Computed values

DFT-r2SCAN run on LuReB4 in Cmmm finished: net spin moment = 0.00 Bohr magnetons per atom